Simulation summary

r²SCAN+rVV10 gives BaCa2As2 (P-3m1) (T/K = 300) a lattice thermal conductivity of 3.4 W/(m K), an isotopically pure lattice thermal conductivity of 3.5 W/(m K), a lattice thermal conductivity in 100 nm grains of 2.3 W/(m K), a lattice thermal diffusivity of 2.8 mm²/s, an isochoric heat capacity of 1.22 MJ/(m³ K) and a heat capacity weighted anharmonic linewidth percent of frequency of 1.5.
r²SCAN+U and HSE06 predicts that Sr3Ni2O6 (R-3c) has a static dielectric constant of 12.6.
r²SCAN+U gives CaNi2O4 (P2/c) (T/K = 300) a lattice thermal conductivity of 7.3 W/(m K), an isotopically pure lattice thermal conductivity of 7.3 W/(m K), a lattice thermal conductivity in 100 nm grains of 5.1 W/(m K), a lattice thermal diffusivity of 2.6 mm²/s, an isochoric heat capacity of 2.81 MJ/(m³ K) and a heat capacity weighted anharmonic linewidth percent of frequency of 2.0.
r²SCAN and HSE06 predicts that YbBO3 (R-3c) has an electronic permittivity of 3.14, an ionic permittivity of 8.11, a refractive index of 1.77, a birefringence of 0.078, a reflectance below the gap of 0.078 and an electronic polarisability of 5.67 Å³ per formula unit. Experimentally, YbBO3 (phase not stated) has a refractive index of 1.822 (at 589 nm, greatest principal value).
r2SCAN predicts that Ca3ZnO4 (Pmn2_1) (remark: signs depend on the cell's orientation) has a piezoelectric stress coefficient (e15) of 0.07 C/m², a piezoelectric stress coefficient (e24) of 0.06 C/m², a piezoelectric stress coefficient (e31) of 0.13 C/m², a piezoelectric stress coefficient (e32) of 0.10 C/m² and a piezoelectric stress coefficient (e33) of -1.72 C/m².
r²SCAN+SOC predicts that Cu2P7 (C2/m) (remark: The undoped crystal's own electrons and holes change the coefficient by 10 μV/K or more up to 10¹⁸ per cm³ at 900 K, and the second set's often at heavier doping and lower temperature too. Those values hang on the gap, and on giving electrons and holes the same relaxation time. r2SCAN usually makes a gap too narrow. HSE06 gives these bands a gap of 1.29 eV) has a undoped conductivity over relaxation time (600 K) of 0.0020 ×10¹⁸ per Ω m s and a undoped conductivity over relaxation time (900 K) of 0.048 ×10¹⁸ per Ω m s.
r²SCAN+rVV10 predicts that Rb2S3 (Cmc21) has a mean phonon frequency (Rb) of 76 cm-1 and a mean phonon frequency (S) of 208 cm-1.
r2SCAN gives MoMn2P12 (C2/c) a mean phonon frequency of 330 cm-1, a Debye temperature of the mean phonon frequency of 634 K, a widest phonon gap of 21 cm-1, a zero point energy of 61.4 meV/atom and an isochoric specific heat at 298 K of 0.520 J/(g K).